First-principles data

khatyrkite (Al₂Cu)
functional: GGA-PBEsol
out-of-plane (c-axis) ρλ product: 6.729 10⁻¹⁶ Ω m²